Calculated properties

* gallium nitride (GaN), Ge on the N site, charge +1, spin 1, about C3v symmetry, nucleus: Ga with 4 N at 1.94 to 1.96 Å, 3.75 Å from the atom with the most spin, mean of 3 alike: DD-PBE0 on HSE06 geometries (remark: the isotropic part lacks core polarization) ⁶⁹Ga isotropic hyperfine coupling -8.31 MHz, b(⁶⁹Ga) (axial hf term, A∥ = a + 2b) 0.25 MHz